Calculated properties

Calculations on BaZn2Sn2 (P4/nmm) (+2% biaxial strain in the (001) plane) with PBEsol yield an energy relative to the unstrained cell of 4.453 meV/atom and a mean in-plane stress, positive in tension of 1.605 GPa. Calculations on ordered Mg0.5Zn0.5S (Cm) (+2.4% isotropic strain within the (001) plane) with PBEsol yield an energy relative to the unstrained cell of 7.681 meV/atom and a mean in-plane stress, positive in tension of 2.660 GPa. Calculations on monoclinic ZrO2 (P21/c) (-0.8% biaxial strain in the (100) plane) with PET-MAD-S 1.6 (machine-learned potential) yield an energy relative to the unstrained cell of 1.771 meV/atom and a mean in-plane stress, positive in tension of -2.993 GPa. With PBE, we obtain for Ti2PtPdSi2 (Pmn21) (+1% biaxial strain in the (100) plane) an energy relative to the unstrained cell of 2.413 meV/atom and a mean in-plane stress, positive in tension of 2.658 GPa.